EAM (force field) predicts that Ag₈Al (100) in I4/mmm (17.1 Å thin film) has a surface energy γ of 1.09 J m-2.
HSE06@PBE predicts that the (010) surface of KCNS in Pbcm (9.9 Å film) has a calculated Eg (direct) of 5.338 eV.
HSE06 hybrid DFT gives the (001) surface of PbTe2 in Pnnm (9.5 Å film) a calculated energy gap of 1.02 eV.
r2SCAN meta-GGA predicts that Sb₃Te₂Se₂ (001) in C2/m (14.3 Å thin film) has an average nearest-neighbor distance ⟨dNN⟩ of 2.807 angstrom, a vertical distance between the film's topmost and bottommost nuclei of 13.47 angstrom and a shortest interatomic distance d_min of 2.698 angstrom.
DFT (PBEsol) predicts that a neutral vacancy on the Ni sublattice (site 2 of 2) in MnNi₆Zn in P4/mmm (32-atom cell, chemical potentials of the pure elements) has an E_f of 1.78 eV.
HSE06 hybrid DFT gives In₃Ga₄P₂As₅ in Cm a ρ_calc of 5.144 g cm⁻³, an average nearest-neighbor distance ⟨dNN⟩ of 2.456 angstrom, a lattice constant a of 17.92 angstrom, a lattice parameter b of 4.100 angstrom, a lattice parameter c of 10.05 angstrom and a β (conventional cell) of 112.1 degrees.
DFT-LDA predicts that a P-on-Po substitution in NaLiPo in P4/nmm (1-in-8 replacement) (remark: doubtful: it includes the strain energy of another functional's geometry) has a substitution energy E_sub of 1.87 eV.
r2SCAN+SOC gives neutral antisite Nb on the Hg sublattice in Hg₂NbF₆ in P-31m (27-atom supercell) a density of states N(E) averaged over approximately EF ± 0.4 eV of 0.220 states/eV per atom.